DFT results

Q: What does r2SCAN on r2SCAN+rVV10 geometries give for a Cl atom (bonded to Al, and to Hf of the surface) of intact adsorbed AlCl3 on amorphous HfO2 surface at a coverage of 6.7 OH per nm² (adsorption density 0.84 nm⁻²) (remark: one small patch, and a learned potential made the glass; a bond of the surface opens)?
A: The ground-state Bader charge of Cl is -0.81 e, the atoms-in-molecules (AIM) charge on Cl with the core vacancy present and its charge counted is -0.01 e and the ΔN_Bader of the adsorbate (core-hole state minus ground state, overestimates charge transfer) is 0.12.

Q: What does r2SCAN on r2SCAN+rVV10 geometries give for a Cl atom (bonded to Si) of intact adsorbed SiCl4 on bare NiSi(010), in the setting Pnma, whose b is the shortest axis (coverage 0.89 per nm²) (remark: the thin slab distorts; the surface is metastable, as it has a lower form; at best metastable, as a reacted form is lower; a charge-transfer final state, so the main line may lie higher)?
A: The atoms-in-molecules (AIM) charge on Cl with the core vacancy present and its charge counted is -0.04 e and the ΔN_Bader of the adsorbate (core-hole state minus ground state, overestimates charge transfer) is 0.62.

Task: estimate the r2SCAN on r2SCAN+rVV10 geometries result for a Cl atom (in ClH2Si; bonded to Si; accepting an H bond from O) of the adsorbed product of the step O-H* + SiH2Cl2 → O-SiH2Cl* + HCl on hydroxylated α-Al2O3(0001) surface with 15.3 bridging OH groups per nm² (adsorption density 0.73 nm⁻²) (remark: the product may have lower forms).
Answer: ground-state Bader charge of Cl -0.78 e, atoms-in-molecules (AIM) charge on Cl with the core vacancy present and its charge counted 0.02 e and ΔN_Bader of the adsorbate (core-hole state minus ground state, overestimates charge transfer) 0.14

Q: What does r2SCAN on r2SCAN+rVV10 geometries give for a Cl atom (in Cl3Ti; bonded to Ti, and to Mo of the surface) of the adsorbed product of the step TiCl4 → TiCl3* + Cl* on O(2×1)/Mo(110) with threefold-hollow adsorption at θ_O = 0.5 (adsorption density 0.89 nm⁻²) (remark: the product may have lower forms)?
A: The ground-state Bader charge of Cl is -0.59 e, the atoms-in-molecules (AIM) charge on Cl with the core vacancy present and its charge counted is -0.04 e and the ΔN_Bader of the adsorbate (core-hole state minus ground state, overestimates charge transfer) is 0.61.

Task: estimate the r2SCAN on r2SCAN+rVV10 geometries result for a Cl atom (bonded to 3 Ru of the surface) of the adsorbed product of the step BCl3 → BCl2* + Cl* on adsorbate-free Ru(0001) (adsorption density 0.99 nm⁻²) (remark: the product may have lower forms).
Answer: ground-state Bader charge of Cl -0.45 e, atoms-in-molecules (AIM) charge on Cl with the core vacancy present and its charge counted -0.02 e and ΔN_Bader of the adsorbate (core-hole state minus ground state, overestimates charge transfer) 0.64

Task: estimate the r2SCAN on r2SCAN+rVV10 geometries result for a Cl atom (in Cl3Ge; bonded to Ge) of reacted GeCl4 (split into Cl3Ge (on Ir) and Cl (on Ir)) on bare Ir(111) (coverage 0.98 per nm²) (remark: other products may be lower; a charge-transfer final state, so the main line may lie higher).
Answer: atoms-in-molecules (AIM) charge on Cl with the core vacancy present and its charge counted 0.06 e and ΔN_Bader of the adsorbate (core-hole state minus ground state, overestimates charge transfer) 0.74

Q: What does r2SCAN on r2SCAN+rVV10 geometries give for a Cl atom (in Cl2H3HfN2; bonded to Hf; one of 2 alike) of the adsorbed product of the step O-HfCl3* + N2H4 → O-HfCl2(NHNH2)* + HCl (earlier: HfCl4 binds at O-H and loses Cl as HCl) on OH-terminated α-cristobalite SiO2(101) bearing 4.9 single Si–OH groups per square nanometer (adsorption density 0.61 nm⁻²) (remark: the product may have lower forms)?
A: The ground-state Bader charge of Cl is -0.64 e, the atoms-in-molecules (AIM) charge on Cl with the core vacancy present and its charge counted is 0.10 e, the ΔN_Bader of the adsorbate (core-hole state minus ground state, overestimates charge transfer) is 0.14 and the max–min spread in initial-state Cl 2p3/2 chemical shifts among like atoms is 0.18 eV.

Q: What does r2SCAN on r2SCAN+rVV10 geometries give for a Cl atom (in ClMoO2; bonded to Mo) of the adsorbed product of the step O-H* + MoO2Cl2 → O-MoO2Cl* + HCl on Si(111)–OH (one Si–OH bond on each surface Si) (adsorption density 0.87 nm⁻²) (remark: an idealized termination; the product may have lower forms)?
A: The ground-state Bader charge of Cl is -0.48 e.